First-principles data

r2SCAN meta-GGA gives Mg2InGe (P2_1/m, monoclinic) a formation energy of -0.12 eV/atom.